According to PET-MAD-S 1.6 (machine-learned potential), WBaF6 in Fm-3m has a Voigt–Reuss–Hill shear modulus of 16.26 GPa, a Hill-averaged Young's modulus of 43.96 GPa, an elastic tensor component C11 of 108.5 GPa, an elastic tensor component C12 of 19.65 GPa, an elastic tensor component C44 of 7.00 GPa and a Hill-averaged Poisson ratio of 0.351.

At the BEEF-vdW level, TaRu2Si in P4/mmm (on the lattice of WRu2Si) shows an electronic DOS in a window of about ±0.2 eV centered on the Fermi energy of 0.744 states/eV per atom and an average Fermi velocity of 4.704 10⁵ m/s.

At the rigid-ion Morse (force field) level, ordered Ge0.5Si0.5O2 in Cmmm (+1% biaxial strain in the (001) plane) shows an energy difference ΔE with respect to the unstrained lattice of 2.506 meV atom⁻¹ and a half-trace of the in-plane stress tensor (compression negative) of 4.408 GPa.

According to r2SCAN+rVV10, CoMn3B2 in Fmm2 (remark: doubtful: the cell and its end members may not have kept one structure) has an energy of mixing ΔE_mix (reference states: Mn2B and Co2B, both in space group I4/mcm) of -77.53 meV atom⁻¹.

At the DFT (r2SCAN) level, AlIn2Cu3O6 in C2/m shows an atomic volume of 12.3 Å^3/atom.

According to hybrid DFT (HSE06), CaSiSeO6 in P312 has an atomic volume of 10.9 Å^3/atom.

At the r2SCAN-L level, TiRhCu in I4mm shows an atomic volume of 14.0 Å^3/atom.

According to DFT (r2SCAN), Ga2CuLiSe4 in I-4 has an atomic volume of 22.4 Å^3/atom.

According to revTPSS, YCo2P2 in I4/mmm (-1.6% biaxial strain in the (100) plane) has a magnetic moment of 0.28 μB per atom.

At the PBEsol on HSE06 bands + SOC level, Y2O2Se in P-3m1 (+1.2% biaxial strain in the (0001) plane) shows a spherically averaged electron mobility μ_n (300 K) of 45.22 cm²/(V s), an electron mobility at 300 K averaged over directions in the strained plane of 47.72 cm²/(V s), a cross-plane electron mobility (normal to the strained plane, 300 K) of 40.23 cm²/(V s), an isotropically averaged hole mobility (T = 300 K) of 28.86 cm²/(V s), an average hole mobility in the strained plane at 300 K of 39.86 cm²/(V s) and a hole drift mobility perpendicular to the plane of strain (T = 300 K) of 6.841 cm²/(V s).

According to DFT (r2SCAN), ordered Hf0.5Zr1.5CAs in P3m1 has an atomic volume of 16.3 Å^3/atom.

At the DFT (r2SCAN) level, CuBa2O2I in R-3m shows a lowest optical phonon frequency at Γ (imaginary shown as negative) of 43.57 cm⁻¹, an isotropic average of the lattice thermal conductivity tensor at 300 K of 3.770 W m⁻¹ K⁻¹, an in-plane (⊥ c) lattice thermal conductivity at 300 K of 4.077 W m⁻¹ K⁻¹, a lattice thermal conductivity κ_L along c at 300 K of 3.157 W m⁻¹ K⁻¹ and a directionally averaged lattice thermal conductivity at 300 K without isotope scattering of 3.785 W m⁻¹ K⁻¹.

At the r2SCAN-L level, ordered Hg0.25Mg0.75O in P-4m2 shows an electron effective mass m* of 0.32 m₀.

According to DFT-PBEsol, BeNaSb in P6_3/mmc has a lowest optical phonon frequency at Γ (imaginary shown as negative) of 48.60 cm⁻¹, an isotropic average of the lattice thermal conductivity tensor at 300 K of 6.607 W m⁻¹ K⁻¹, an in-plane (⊥ c) lattice thermal conductivity at 300 K of 9.239 W m⁻¹ K⁻¹, a lattice thermal conductivity κ_L along c at 300 K of 1.344 W m⁻¹ K⁻¹ and a directionally averaged lattice thermal conductivity at 300 K without isotope scattering of 6.658 W m⁻¹ K⁻¹.

At the hybrid DFT (HSE06) level, CaTa2O6 in P4/mmm shows a theoretical lowest direct bandgap of 4.215 eV.

According to HSE06+D3(BJ), BiTeS2 in C2 has a ΔH_f of -0.22 eV/atom.

According to SevenNet-0 (machine-learned potential), Ba5Te3SSe in Cm has a ΔH_f of -1.94 eV/atom.

According to DFT-PBEsol, PbS2 in Pnnm has an atomic volume of 27.3 Å^3/atom.

According to vdW-DF2, IrMoVTa in F-43m has a theoretical bandgap of 0.00 eV.

At the SCAN+rVV10 level, BeCs2O2 in I4/mmm shows a theoretical lowest direct bandgap of 3.391 eV.

At the DFT (r2SCAN) level, Al5CoLa in P4/mmm (at 4.5 GPa) shows a lattice parameter a of 4.213 Å, a lattice parameter c of 6.947 Å, a density of 4.481 g/cm³, a nearest-neighbor distance averaged over all atoms of 2.608 Å, a shortest Co–neighbor distance in the first coordination shell of 2.460 Å and a longest Co–X distance (X = first-shell neighbor) of 2.460 Å.

According to DFT-PBEsol, LaZnGa3 in I4mm has a ρ_0λ along c of 34.30 10⁻¹⁶ Ω m², a Hill-averaged Poisson ratio of 0.293, an isotropic aggregate V_P of 4.274 km/s, a transverse acoustic velocity v_T in polycrystalline form of 2.313 km/s and an elastic-constant Debye temperature T_D of 286.4 K.

According to MACE-MPA-0 (machine-learned potential), Bi3Ga3TeSe5 in Cm has an atomic volume of 28.3 Å^3/atom.

At the BLYP level, SnCoIn2 in P6_3/mmc shows an electronic DOS in a window of about ±0.2 eV centered on the Fermi energy of 0.749 states/eV per atom, a spin polarisation in the vicinity of the Fermi level of -8.91 % and a maximum site-projected spin moment of 0.602 μB.